Simulation summary

r2SCAN run on calcium scandium gallium telluride (Ca2Sc3GaTe8) (space group No. 6) finished: average electron effective mass = 0.71 m0
rVV10 run on SP2O6F2 (space group No. 147) finished: average electron effective mass = 3.32 m0